First-principles data

| compound | space group | method | result |
|---|---|---|---|
| orthorhombic Co$_2$TaTe$_2$ | Pnma | r²SCAN+rVV10 | mean atoms-in-molecules (AIM) basin volume for Co 12.5 Å³; mean atoms-in-molecules (AIM) basin volume for Ta 13.7 Å³; mean atoms-in-molecules (AIM) basin volume for Te 30.1 Å³ |
| rhombohedral YPdAuZn | R3m | r2SCAN meta-GGA | elastic modulus c$_{11}$ 163 GPa; elastic modulus c$_{12}$ 90.9 GPa; elastic modulus c$_{13}$ 70.7 GPa; elastic modulus c$_{33}$ 103 GPa; elastic modulus c$_{44}$ 32.2 GPa; elastic modulus c$_{14}$ 11.4 GPa |
| CsNaCoBr4 | P21/m | r²SCAN+U+rVV10 | convex hull distance ΔE$_{hull}$ 36 meV per atom; theoretical density 3.90 g/cc |
| LaRh2Cu4 | I4/mmm | r2SCAN meta-GGA | interband part of Im ε(ω) at a photon energy of 3 eV 13; interband part of Im ε(ω) at a photon energy of 5 eV 6.8 |
| trigonal AgAuTa$_2$S$_4$ | P$\bar{3}$m1 | r2SCAN meta-GGA | calculated E$_g$^SOC 0.00 eV |
| MgPd4Au | Cmmm | r2SCAN meta-GGA | Pd 4d electron count per atom (filled states) 9.4; occupied Pd 4d band center relative to the Fermi level -2.35 eV; Au 5d electron count per atom (filled states) 9.7; occupied Au 5d band center relative to the Fermi level -4.48 eV |
| La2Pt3CuP4 | P-4m2 | r2SCAN meta-GGA | La 5d electron count per atom (filled states) 2.2; occupied La 5d band center relative to the Fermi level -3.55 eV; La 4f electron count per atom (filled states) 0.2; occupied La 4f band center relative to the Fermi level -2.25 eV; Pt 5d electron count per atom (filled states) 8.8; occupied Pt 5d band center relative to the Fermi level -4.50 eV |
| KAg2NpCl8 | P-1 | r²SCAN+U | Ag spin moment magnitude (with SOC) 0.15 μ_B; Np spin moment magnitude (with SOC) 2.73 μ_B |
| tetragonal MgNi$_7$B$_3$ | I4$_1$/amd | r2SCAN meta-GGA | V$_{zz}$(Mg) -0.85 ×10²¹ V/m²; (V$_{xx}$ − V$_{yy}$)/V$_{zz}$ at the Mg site 0.76; unsigned quadrupole coupling constant (QCC) of Mg 4.10 MHz; highest zero-field quadrupole resonance frequency of the Mg nuclei 1.13 MHz |
| RbEuP4O12 | P21/c | r2SCAN meta-GGA | V$_{zz}$(Rb) -3.44 ×10²¹ V/m²; (V$_{xx}$ − V$_{yy}$)/V$_{zz}$ at the Rb site 0.54; unsigned quadrupole coupling constant (QCC) of Rb 11.1 MHz; highest zero-field quadrupole resonance frequency of the Rb nuclei 5.81 MHz |
| tetragonal AgCuHgGeTe$_4$ | I$\bar{4}$ | r²SCAN+rVV10 | shear modulus of elasticity 17.4 GPa; modulus of elasticity in tension 46.9 GPa; Poisson's coefficient ν 0.35; theoretical density 6.64 g/cc; bulk modulus 50.4 GPa; universal anisotropic index 0.98 |
| trigonal RbLiPtBr$_6$ | P312 | r²SCAN+rVV10 | nearest-neighbour bond length d(Pt–Br) 2.48 angstrom; nearest-neighbour bond length d(Li–Br) 2.66 angstrom; nearest-neighbour bond length d(Rb–Br) 3.37 angstrom |